First-principles data

orthorhombic Sc$_2$PdCuAl$_4$ (space group Amm2, No. 38) / optB86b-vdW (remark: doubtful: it includes the strain energy of another functional's geometry) / formation energy: -0.63 eV/atom
SnGeSi6 (space group P3m1), neutral Ge vacancy, 32-atom cell, from the pure elements / GGA-PBEsol / formation energy: 3.10 eV
CsCl-type FeAl, Os at the Fe position (Os$_\text{Fe}$), 1 of 16 replaced / GGA-PBEsol / substitution energy: 0.14 eV
tetragonal Ta$_2$TiO$_6$ (space group P4$_2$/mnm, No. 136), (001) surface plane, 4.4 Å slab / r²SCAN / electron affinity: 3.24 eV